First-principles data

When a vacancy–Hf defect pair (V_Al–Hf_Al) in wurtzite aluminum nitride (charge -1, spin 1/2, about C1 symmetry, nucleus: Al with 4 N at 1.87 to 1.90 Å, 1.87 Å from the atom with the most spin) is calculated with r²SCAN on HSE06 geometries (remark: the sign means little, as η is near 1), the quadrupole coupling constant CQ(²⁷Al) is 3.66 MHz.